Simulation summary

We ran LAK on r2SCAN geometries on MgZnO2 (space group 26, Pmc2₁) with an Al concentration of 6.6×10²⁰ cm⁻³ on Mg sites (3.12% of them) (chemically ordered alloy, periodic neutral impurities, r2SCAN lattice of the undoped host, spin-orbit coupling neglected) (remark: the same calculation in HSE06 missed its lab check) and found that its theoretical change in the band gap on doping (between the host-like band edges) is -0.036 eV.
We ran HSE06 on Sc on Ga's site in alpha-Ga2O3 in R-3c and found that its distance from the Sc atom to its nearest neighbour, O (charge 0) is 2.00 Å and its displacement of the Sc atom from the lattice site (charge 0) is 0.04 Å.
When the band of the O-H stretch of hydrogen-bonded OH bonded to Si (one mode per cell) at the reacting site before the step O-HfCl3* + iPrOH → O-HfCl2(OiPr)* + HCl (earlier: HfCl4 binds at O-H and loses Cl as HCl) on alpha-cristobalite SiO2 (101) surface carrying 4.9 × 10¹⁴ single silanols/cm² (cell covering 1.6 square nanometres) is calculated with r2SCAN+rVV10 (remark: such values missed their lab check in r2SCAN+rVV10; rough for a hydrogen-bonded group), the anharmonic wavenumber (Morse estimate) is 3417 cm-1.
When Ru(acac)3 on RuAl(110) with a mixed Al/Ru termination (acac: acetylacetonate) is calculated with rev-vdW-DF2 (remark: this method missed its lab check on binding energies), the harmonic free energy of adsorption at 10 Pa (200 °C) is -2.23 eV, the harmonic free energy of adsorption at 10 Pa (300 °C) is -1.85 eV and the harmonic free energy of adsorption at 10 Pa (400 °C) is -1.47 eV.
We ran PBEsol on polar orthorhombic (Pca21) Hf0.75Zr0.25O2 with Ti on 6.25% of the cation sites (stress-free, one quasi-random Hf23Zr7Ti2O64 cell, uniform polarization reversal through the tetragonal structure) (remark: the same calculation in r2SCAN+rVV10 missed its lab check; real films switch at far lower fields) and found that its intrinsic coercive field from the path's steepest slope (forward) is 12.7 MV/cm and its intrinsic coercive field from the path's steepest slope (backward) is 17.6 MV/cm.
We ran HSE06 on Ni on Li's site in ferroelectric LiTaO3 in R3c (remark: less sure for a partly filled d or f shell; the host's gap is unsure; this method missed its lab check) and found that its transition level above valence band (+1/0) is 4.88 eV, its transition level below conduction band (+1/0) is 0.55 eV, its transition level above valence band (0/-1) is 5.26 eV and its transition level below conduction band (0/-1) is 0.16 eV.
We ran PBEsol on r2SCAN geometries on a Pd substitutional on Mo in Mo3Si in No. 223 (remark: not checked against measurements) and found that its solution energy (against bulk Pd and bulk Mo) is 1.41 eV.
When an O atom (bonded to 2 Ga and 1 Zn at 1.82 to 2.02 Å) in In-Ga-Zn oxide (amorphous, 2:3:1 metal atomic ratio) (defect-free quenched configuration #7) is calculated with HSE06 on r2SCAN geometries (remark: such values missed their lab check; a learned potential made the glass), the quadrupole coupling C_Q of ¹⁷O is 6.19 MHz.